Computed values

compound, symmetry, system, functional, remark, ΔE_sub [eV]
Sn2S3Te, P3m1, "Br substituting for S (site 3 of 6), 1 in 18", mBEEF, doubtful: it includes the strain energy of another functional's geometry, 0.0
cesium hexafluoroiodate(V), "R-3, no. 148", "S_F, 1 in every 18 substituted", PBEsol, -, 4.4
ordered Sb2Se1.5Te1.5, "Cm, no. 8", "P_Te (site 2 of 3), 1 in every 9 substituted", HSE06+D3(BJ), doubtful: it includes the strain energy of another functional's geometry, 1.0
Nb-Ir compound Nb3Ir, "Pm-3n, no. 223", "Zn_Ir, 1 in every 8 substituted", PET-MAD-S 1.6 (machine-learned potential), -, 1.7
Ta-Co-Al compound TaCo2Al, "Fm-3m, no. 225", "Ca_Ta, 1 in every 8 substituted", r2SCAN, -, 2.5
lanthanum zinc oxide (La2ZnO4), "P-1, no. 2", "As_O (site 4 of 4), 1 in every 16 substituted", SevenNet-l3i5+D3(BJ) (machine-learned potential), -, 3.8
hexagonal magnesium boron nitride, -, "Mn_Mg (3-fold site), 1 in every 24 substituted", r2SCAN, -, 1.2
potassium plumbate, "Cmc2_1, no. 36", "Bi_Pb, 1 in every 6 substituted", PBEsol, -, -0.1
vanadium iridium cobalt germanide (V2IrCoGe2), "Pm, no. 6", "Ru_Ir (site 3 of 4), 1 in every 8 substituted", r2SCAN, -, 1.3
AlBaBO3F2, "P-62c, no. 190", "P_O, 1 in every 18 substituted", MACE-MPA-0+D3(BJ) (machine-learned potential), doubtful, 7.6
RhSn, P-3m1, "Co substituting for Rh, 1 in 18", r2SCAN, -, 1.3
ZrI2Cl, "Amm2, no. 38", "Br_I (site 2 of 3), 1 in every 16 substituted", LDA, doubtful: it includes the strain energy of another functional's geometry, -0.4